First-principles data

MoPd7 intermetallic in I4/mmm
functional: SevenNet-l3i5 (machine-learned potential)
lowest optical phonon at the zone centre (negative if imaginary): 87.40 cm⁻¹

La3Pd2Au3 intermetallic in Cmcm
functional: PBEsol
lowest optical phonon at the zone centre (negative if imaginary): 28.31 cm⁻¹

CoPdNi5 intermetallic in R3m
functional: PET-OMat-S (machine-learned potential)
lowest optical phonon at the zone centre (negative if imaginary): 57.27 cm⁻¹

BaPt2Al2 in I4/mmm
functional: SevenNet-l3i5 (machine-learned potential)
lowest optical phonon at the zone centre (negative if imaginary): 72.05 cm⁻¹

RuCoCu2 intermetallic in P4/mmm
functional: PBEsol
lowest optical phonon at the zone centre (negative if imaginary): 115.7 cm⁻¹

VRh8 intermetallic in I4/mmm
functional: PET-OMAD-S (machine-learned potential)
lowest optical phonon at the zone centre (negative if imaginary): 140.0 cm⁻¹

Ru3Rh3Co2 intermetallic in R-3m
functional: PBEsol
lowest optical phonon at the zone centre (negative if imaginary): 57.94 cm⁻¹

strontium pyroniobate (Sr2Nb2O7) in C2/m
functional: SevenNet-0 (machine-learned potential)
lowest optical phonon at the zone centre (negative if imaginary): 85.01 cm⁻¹

CsC2N5 in C2/c
functional: PBEsol
lowest optical phonon at the zone centre (negative if imaginary): 29.32 cm⁻¹

Pt3Te8 in R-3
functional: MACE-MPA-0 (machine-learned potential)
lowest optical phonon at the zone centre (negative if imaginary): 46.75 cm⁻¹

Au2In intermetallic in Cmc21
functional: PET-OMAD-S (machine-learned potential)
lowest optical phonon at the zone centre (negative if imaginary): 36.00 cm⁻¹

TiVWMn intermetallic in F-43m
functional: PBEsol
lowest optical phonon at the zone centre (negative if imaginary): 212.2 cm⁻¹

NiAgAl2 in P4/mmm
functional: PBEsol
lowest optical phonon at the zone centre (negative if imaginary): 93.97 cm⁻¹

La6In2Al intermetallic in P-62m
functional: PET-MAD-S 1.6 (machine-learned potential)
lowest optical phonon at the zone centre (negative if imaginary): 55.25 cm⁻¹

MgScRhZn intermetallic in F-43m
functional: MACE-MPA-0 (machine-learned potential)
lowest optical phonon at the zone centre (negative if imaginary): 80.92 cm⁻¹

TiV2Ir intermetallic in Ama2
functional: PET-OMAD-S (machine-learned potential)
lowest optical phonon at the zone centre (negative if imaginary): 130.6 cm⁻¹

nickel gold tin antimonide NiAuSnSb in P3m1
functional: MACE-MPA-0 (machine-learned potential)
lowest optical phonon at the zone centre (negative if imaginary): 71.42 cm⁻¹

Cu3Si2 in R-3m
functional: PET-OMat-S (machine-learned potential)
lowest optical phonon at the zone centre (negative if imaginary): 81.63 cm⁻¹

Ta4AlSi in I422
functional: MACE-MPA-0 (machine-learned potential)
lowest optical phonon at the zone centre (negative if imaginary): 70.72 cm⁻¹

silver tin selenide AgSn2Se3 in Immm
functional: PBEsol
lowest optical phonon at the zone centre (negative if imaginary): 49.48 cm⁻¹

YZnSbO in P4/nmm
functional: PBEsol
lowest optical phonon at the zone centre (negative if imaginary): 57.69 cm⁻¹

platinum dibismuthide (PtBi2) in Pnnm
functional: SevenNet-l3i5 (machine-learned potential)
lowest optical phonon at the zone centre (negative if imaginary): 37.22 cm⁻¹

Mn2Fe intermetallic in C2/m
functional: SevenNet-0 (machine-learned potential)
lowest optical phonon at the zone centre (negative if imaginary): 119.9 cm⁻¹

platinum tantalum sulfide PtTa2S6 in C2/m
functional: rVV10
lowest optical phonon at the zone centre (negative if imaginary): 57.61 cm⁻¹